monoclinic HfO2, nearest-neighbor Ti_Hf–V_O pair, net charge -1, electron spin 1/2, host O site with 3 bonds to Hf averaging 2.08 Å, symmetry close to C1 by PBEsol on HSE06 geometries -> sum of Hf atomic spin populations 0.01 electrons, sum of O atomic spin populations 0.12 electrons, sum of Ti atomic spin populations 0.87 electrons